{"compound": "AlTi4N2S", "space_group": "P-6m2", "method": "r²SCAN", "nearest-neighbour Ti–N distance [angstrom]": 2.08, "nearest-neighbour Ti–S distance [angstrom]": 2.46, "nearest-neighbour Al–Ti distance [angstrom]": 2.85}
{"compound": "Ag3ZnIn2 intermetallic", "space_group": "C2/c", "method": "r²SCAN", "mean atoms-in-molecules (AIM) charge on Ag [e]": -0.24, "mean atoms-in-molecules (AIM) charge on Zn [e]": 0.16, "mean atoms-in-molecules (AIM) charge on In [e]": 0.29}
{"compound": "LiCuCO3", "space_group": "Ibca", "method": "r²SCAN", "conduction-band effective mass along c [mₑ]": 1.0, "me* along b [mₑ]": 3.4, "me* along a [mₑ]": 6.8}
{"compound": "shandite-type Pd3Pb2Se2", "method": "r²SCAN", "4d-projected electron count per Pd site in the occupied bands": 9.2, "centroid of the occupied Pd 4d PDOS (EF = 0) [eV]": -2.88, "6s-projected electron count per Pb site in the occupied bands": 1.8, "centroid of the occupied Pb 6s PDOS (EF = 0) [eV]": -8.19, "6p-projected electron count per Pb site in the occupied bands": 1.9, "centroid of the occupied Pb 6p PDOS (EF = 0) [eV]": -3.31}